Calculated properties

Within r2SCAN, La$_{3}$GeTe$_{2}$ (I4/mmm) is found to have a formation enthalpy of -1.61 eV per atom.

Sr$_{2}$Gd$_{5}$As$_{5}$O$_{2}$ (I4/mmm) was studied in r2SCAN, where its ρ$_{calc}$ equals 6.86 g/cc, its formation energy ΔE$_{cp}$ relative to the most competing phases equals 132 meV atom⁻¹, its cohesive energy equals 5.12 eV per atom and its N(E$_{F}$) equals 0.04 per eV per atom.

Cs$_{2}$La$_{2}$GeTe$_{2}$ (R$\bar{3}$m) was studied in vdW-DF-cx, where its mean atomic volume equals 44.4 Å3/atom.

A nickel dopant on a copper site in CaYCuHgO$_{4}$ (P2/m) was studied in the study of a defect (r2SCAN, along one configuration coordinate), where its width of the acceptor-related luminescence band at room temperature equals 0.50 eV and its Huang–Rhys parameter S of the defect center equals 10.3.

Within r2SCAN, LiAlSn$_{2}$F$_{12}$ (P$\bar{1}$) is found to have a formation enthalpy of -3.04 eV per atom.

n = 3 Ruddlesden-Popper Ca$_{4}$Ti$_{3}$O$_{10}$ was studied in r2SCAN, where its G-modulus equals 88 GPa and its Young's modulus E equals 223 GPa.

Within r2SCAN+U+rVV10, nickelous nitrate (I4$_{1}$/a) is found to have a largest atom-resolved magnetic moment of 1.68 μ_B, a magnetization of 0.00 T and an energy of the lowest non-ferromagnetic order relative to the ferromagnetic state of -4 meV per magnetic atom.

The (023) surface of Ta2VN5 (Cmcm) was studied in r2SCAN, where its E$_{surf}$ equals 0.96 J/m2.

KLaS2 (R-3m) was studied in r2SCAN+rVV10, where its ρ$_{calc}$ equals 3.51 g/cc and its cohesive energy equals 5.03 eV per atom.

Within r2SCAN+rVV10, wurtz-stannite Ag$_{2}$CdGeSe$_{4}$ is found to have an incompressibility of 52 GPa.

Within an optimally tuned hybrid with spin-orbit coupling, monoclinic gallium sesquioxide is found to have a computed band gap of 5.12 eV. Experimentally, it has a band gap of 4.9 eV (bulk).

ordered GeSe$_{0.875}$S$_{0.125}$ (P$\bar{1}$) was studied in r2SCAN+D4, where its formation enthalpy equals -0.23 eV per atom.

Within r2SCAN+D4, Bi$_{2}$PtO$_{4}$ (P$\bar{1}$) is found to have a formation enthalpy of -1.04 eV per atom.

Within r2SCAN, the Pd$_{7}$PtIn$_{2}$Al$_{2}$ (001) surface (Pm) is found to have an E$_{surf}$ of 1.48 J/m2.

RhZnAl2 (I4/mmm) was studied in r2SCAN, where its formation enthalpy equals -0.55 eV per atom.

Within r2SCAN+rVV10, Ac$_{2}$MgSiN$_{4}$ (I$\bar{4}$) is found to have a G-modulus of 36 GPa and a Young's modulus E of 98 GPa.